* KRbNa2Cd2Te4 (space group C222): vdW-DF-cx formation energy -0.8 eV/atom
* Cd3Hg2Zn2Se7 (space group R3m): r²SCAN formation energy -0.6 eV/atom
* PbSnSe2 (space group P4/nmm): HSE formation energy -0.5 eV/atom
* K2MgBrClI2 (space group Immm): r²SCAN formation energy -1.9 eV/atom
* In3SeS (space group P2/m): N12 formation energy -0.2 eV/atom
* Y3Pd2Cu (space group P4/mmm): r²SCAN formation energy -0.7 eV/atom
* BaSr2S3 (space group P-3m1): GGA-PBEsol formation energy -2.2 eV/atom
* Ga4AlP4As (space group I-4m2): SCAN+rVV10 formation energy -0.5 eV/atom
* Cu2In (space group C2/c): PET-OMat-S (machine-learned potential) formation energy 0.1 eV/atom [measured: Cu2In (η, P63/mmc): formation enthalpy -24 kJ/mol]
* RbCu2VS4 (space group Ama2): PET-OMAD-S+D3(BJ) (machine-learned potential) formation energy -0.9 eV/atom
* Sc2CdGa3 (space group P3m1): HSE formation energy -0.5 eV/atom
* Pb3In2O5Se (space group P4/mmm): r²SCAN formation energy -1.2 eV/atom
* BaRh2Sn (space group R-3m): GGA-PBEsol formation energy -0.4 eV/atom
* InGa3PSb2As (space group Pmm2): PET-MAD-S 1.6 (machine-learned potential) formation energy -0.3 eV/atom
* NaScBi2O6 (space group R3): r2SCAN+D3(BJ) formation energy -1.9 eV/atom
* Ag3TaSe4 (space group P-43m): AM05 formation energy -0.4 eV/atom
* In2AlBN4 (space group Amm2): r²SCAN (remark: doubtful: two programs disagree under PBEsol) formation energy -0.4 eV/atom
* Pd4ZnCuAl2 (space group Cmmm): LDA (remark: doubtful: it includes the strain energy of another functional's geometry) formation energy -0.7 eV/atom
* ZrN2O6F2 (space group P-3m1): GGA-PBEsol (remark: doubtful: it includes the strain energy of another functional's geometry) formation energy -1.1 eV/atom
* PdPbF6 (space group R-3m): RPA@r2SCAN (remark: doubtful: it includes the strain energy of another functional's geometry) formation energy -1.8 eV/atom
* Cu2TeI6 (space group R-3): LDA formation energy -0.4 eV/atom
* CaGe2Si2 (space group P63/mmc): MS0 (remark: doubtful: it includes the strain energy of another functional's geometry) formation energy 0.0 eV/atom
* CoSnSb (space group F-43m): N12 formation energy -0.2 eV/atom
* PdAuZn (space group Cm): r2SCAN+SOC formation energy -0.4 eV/atom